Simulation summary

[PBE0-D3(BJ)//ωB97X-D3(BJ)] gas-phase dissociation GeMe3(vinyl) → GeMe3 + C2H3 (remark: not checked against measurements): bond dissociation energy at 0 K = 3.66 eV
[B2GP-PLYP-D3(BJ)//ωB97X-D3(BJ)] CF₃OCF₃(g) dissociating to CF₃O(g) and CF₃(g), parent molecule: bis(trifluoromethyl) ether (remark: not checked against measurements): bond dissociation energy at 0 K = 4.43 eV
[CCSD(T)//ωB97X-D3(BJ)] the gas-phase dissociation CF3CH=CHCF3 → CF3CHCHCF2 + F, parent molecule: (E)-1,1,1,4,4,4-hexafluoro-2-butene (remark: not checked against measurements): bond dissociation energy at 0 K = 4.88 eV
[CCSD(T)//ωB97X-D3(BJ)] unimolecular decomposition of CoOCl(g) to CoO(g) and Cl(g) (remark: not checked against measurements; some of this molecule's thresholds have a large triples correction): bond dissociation energy at 0 K = 4.03 eV
[r2SCAN-D4//ωB97X-D3(BJ)] unimolecular decomposition of SnH₂(CO)(g) to SnH(CO)(g) and H(g) (remark: not checked against measurements): bond dissociation energy at 0 K = 2.36 eV
[ωB97M-V//ωB97X-D3(BJ)] gas-phase dissociation Hf(NMe2)(OH) → Hf(OH) + NMe2 (remark: not checked against measurements): bond dissociation energy at 0 K = 3.85 eV
[r2SCAN-D4//ωB97X-D3(BJ)] Al(CF₃)Cl(g) dissociating to AlCl(g) and CF₃(g) (remark: not checked against measurements): bond dissociation energy at 0 K = 1.40 eV
[r2SCAN-D4//ωB97X-D3(BJ)] the gas-phase dissociation RuOCl3 → RuOCl2 + Cl (remark: not checked against measurements; a ground state's spin is unsure): bond dissociation energy at 0 K = 2.69 eV
[CCSD(T)//ωB97X-D3(BJ)] BH₃(OH₂)(g) dissociating to BH₃(g) and H₂O(g) (remark: not checked against measurements): bond dissociation energy at 0 K = 0.44 eV
[B2GP-PLYP-D3(BJ)//ωB97X-D3(BJ)] gas-phase dissociation InMe2(SiH3) → InMe(SiH3) + CH3 (remark: not checked against measurements): bond dissociation energy at 0 K = 2.59 eV
[ωB97M-V//ωB97X-D3(BJ)] gas-phase dissociation ZnEt(OiPr) → Zn(OiPr) + C2H5 (remark: not checked against measurements): bond dissociation energy at 0 K = 2.97 eV
[PBE0-D3(BJ)//ωB97X-D3(BJ)] unimolecular decomposition of SiH₂BrI(g) to SiH₂Br(g) and I(g) (remark: not checked against measurements): bond dissociation energy at 0 K = 3.10 eV
[ωB97M-V//ωB97X-D3(BJ)] unimolecular decomposition of PH₂F(g) to PHF(g) and H(g) (remark: not checked against measurements): bond dissociation energy at 0 K = 3.32 eV
[PBE0-D3(BJ)//ωB97X-D3(BJ)] unimolecular decomposition of IrO₂I₂(g) to IrO₂I(g) and I(g) (remark: not checked against measurements): bond dissociation energy at 0 K = 0.73 eV
[ωB97M-V//ωB97X-D3(BJ)] unimolecular decomposition of SiFCl₃(g) to SiFCl₂(g) and Cl(g) (remark: not checked against measurements): bond dissociation energy at 0 K = 4.87 eV
[CCSD(T)//ωB97X-D3(BJ)] unimolecular decomposition of BOF(g) to BO(g) and F(g) (remark: not checked against measurements): bond dissociation energy at 0 K = 6.84 eV